First-principles data

Q: What does HSE06 hybrid DFT give for PbGeSi [P-3m1] (biaxially strained by +2.4% in the (0001) plane) (remark: doubtful)?
A: The strain energy is 3.612 meV atom⁻¹.